1. shorted capacitor of wurtzite AlN (0001) on Pt(111) and under Ti-ended TiN(111), 8 cation planes thick, fcc Pt and rock-salt TiN strained to fit the film, abrupt single-domain model, polarized toward the top interface: r2SCAN+rVV10 (remark: not checked against measurements; an electrode reconstructed) out-of-plane zero-field polarization of the structure in the film's middle (counted from the layered hexagonal structure) 132.5 μC/cm², electric displacement field in the film's middle 130.4 μC/cm², out-of-plane strain in the film's middle (relative to the bulk at the same in-plane lattice) -0.3 %